First-principles data

According to r2SCAN, Ni substituting for Rh (site 2 of 2) in Rh3In (space group I4/mmm) (3.7% Ni) has an a of 3.948 Å, a c of 7.694 Å, an average nearest-neighbor distance at the 12-coordinate dopant site of 2.747 Å and a relative change in volume per atom of -0.488 %.